DFT results

1. HfSe2 (space group R-3m), sheet, 2 layers: SCAN VBM depth below vacuum 5.83 eV
2. tetragonal H4IP (space group P4/nmm), two-dimensional structure, N = 2 layers: r2SCAN+D3(BJ) VBM depth below vacuum 6.92 eV
3. monoclinic BaN4WZr (space group P21/m), (100) surface plane, 10.9 Å thick film: DFT (PBEsol) VBM depth below vacuum 4.72 eV
4. Ca4PbTe5 (space group I4/mmm), (100) surface, 4.5 Å film: DFT-LDA VBM depth below vacuum 4.97 eV
5. orthorhombic Cd2HgSe2Te (space group Imm2), (010) surface plane, 11.1 Å thick film: optB86b-vdW VBM depth below vacuum 5.39 eV
6. monoclinic BiMnSe3 (space group P21/m), (010) surface plane, 3.6 Å thick film: r2SCAN meta-GGA VBM depth below vacuum 5.06 eV
7. TeSO4 (space group Ima2), (100) surface, 9.9 Å film: DFT (PBEsol) VBM depth below vacuum 6.29 eV
8. CaITeTl, two-dimensional structure: PBEsol+D3(BJ) (remark: doubtful) VBM depth below vacuum 6.00 eV
9. rhombohedral InS (space group R-3m), two-dimensional structure, N = 3 layers: DFT-LDA VBM depth below vacuum 6.16 eV
10. orthorhombic Al2AsIn3P4 (space group Imm2), (010) surface plane, 6.1 Å thick film: HSE06 hybrid DFT VBM depth below vacuum 5.52 eV
11. orthorhombic SSn (space group Cmc21), two-dimensional structure, N = 5 layers: r2SCAN+rVV10 VBM depth below vacuum 4.77 eV [measured: SSn (Pnma): ionisation energy 4.71 eV (single crystal, 300 K, XPS)]
12. trigonal CuLaS2 (space group P3m1), (11-20) surface plane, 6.1 Å thick film: r2SCAN+rVV10 VBM depth below vacuum 4.18 eV
13. orthorhombic Se3SrZr (space group Pnma), (010) surface plane, 3.9 Å thick film: HSE06 hybrid DFT VBM depth below vacuum 6.70 eV
14. orthorhombic CdHg3Te5Zn (space group Imm2), (100) surface plane, 4.5 Å thick film: DFT (PBEsol) VBM depth below vacuum 5.05 eV
15. monoclinic O3PbSn (space group C2/m), (100) surface plane, 6.3 Å thick film: DFT-LDA VBM depth below vacuum 6.99 eV
16. monoclinic In2Te5 (space group C2/m), two-dimensional structure, N = 3 layers: r2SCAN+D3(BJ)-ATM VBM depth below vacuum 5.11 eV
17. monoclinic AlAs3BGa (space group Cm), (010) surface plane, 5.6 Å thick film: r2SCAN meta-GGA VBM depth below vacuum 5.37 eV
18. Sc2S2Se (space group Immm), (100) surface, 11.1 Å film: HSE06 hybrid DFT VBM depth below vacuum 5.68 eV
19. monoclinic RbSTl (space group C2/m), (110) surface plane, 8.4 Å thick film: DFT (PBEsol) VBM depth below vacuum 3.57 eV
20. monoclinic Bi2Ge2O7 (space group C2/m), (110) surface plane, 11.3 Å thick film: r2SCAN meta-GGA VBM depth below vacuum 6.39 eV
21. TiSnS3Se (space group Pm), sheet, 2 layers: r2SCAN+D3(BJ) (remark: doubtful) VBM depth below vacuum 6.30 eV
22. monoclinic ordered In0.5Ga0.5Se (space group C2/m), two-dimensional structure, N = 2 layers: SCAN+rVV10 VBM depth below vacuum 5.83 eV
23. orthorhombic Al2As4In3P (space group Imm2), (100) surface plane, 6.2 Å thick film: DFT-LDA VBM depth below vacuum 5.19 eV
24. CaAl2Te4 (space group I422), (100) surface, 4.0 Å film: mTASK VBM depth below vacuum 5.82 eV
25. rhombohedral CdSe4Sn3 (space group R-3m), (10-10) surface plane, 4.8 Å thick film: WC (remark: doubtful: the cells may differ in a second way, such as a distortion that only some of them made, so their differences needn't come from the stated change) VBM depth below vacuum 4.58 eV
26. Bi2I2STe, neutral vacancy on the Bi sublattice (V_Bi) (next to 3 I, 2 S and 1 Te) in a sheet, 36 atoms per supercell: HSE06 hybrid DFT (remark: doubtful) VBM depth below vacuum 6.11 eV
27. orthorhombic ordered Ga0.5Al0.5Sb (space group Pca21), (100) surface plane, 15.0 Å thick film: HSEsol VBM depth below vacuum 4.86 eV
28. HfS6TiZr, two-dimensional structure: LDA+SOC VBM depth below vacuum 6.36 eV
29. orthorhombic F3InMn (space group Ama2), (100) surface plane, 8.1 Å thick film: HSEsol (remark: not the ground state) VBM depth below vacuum 6.19 eV
30. stishovite (O2Si), (110) surface plane, 8.9 Å thick film: r2SCAN+D3(BJ) VBM depth below vacuum 8.07 eV [measured: O2Si (amorphous): ionisation energy 9.4 eV]
31. InSiTe3 (space group C2/m), sheet, 1 layer: HSE06+D3 VBM depth below vacuum 5.68 eV
32. ScBr3, sheet: DFT-LDA VBM depth below vacuum 7.24 eV